{"compound": "Rh5Cu2GaB2", "space_group": "P4/mbm", "method": "r2SCAN", "volume-normalized absorption cross section of a small nanosphere in water (400–700 nm) [μm²/μm³]": 17, "volume-normalized absorption cross section of a small nanosphere in water (700–1350 nm) [μm²/μm³]": 6.1}
{"compound": "SnCr₄S₈", "space_group": "#216", "method": "HSE06", "calculated E_g [eV]": 0.90}